compound & case & functional & remark & result \\
\hline
OH-terminated amorphous Ta$_2$O$_5$ (4.7 OH nm⁻²) & (1,3-cyclohexadiene)(p-cymene)ruthenium adsorbed, cell footprint 1.27 nm² & r²SCAN+rVV10 & one patch of a glass that a learned potential made; the slab has a lower form & d$_{min}$(C_molecule–Ta_surface) 3.26 Å; net QTAIM (Bader) charge of the adsorbed species 0.07 e \\
distorted cubic TaN(100), bare & acetic acid adsorbed, cell footprint 1.54 nm² & r²SCAN+rVV10 & a structure isn't fully relaxed; the ideal slab's distortion is peculiar to this cell & d$_{min}$(C_molecule–Ta_surface) 2.10 Å; d$_{min}$(O_molecule–Ta_surface) 2.04 Å; maximum C-O bond strain in the molecule on adsorption 16 %; net QTAIM (Bader) charge of the adsorbed species -0.97 e \\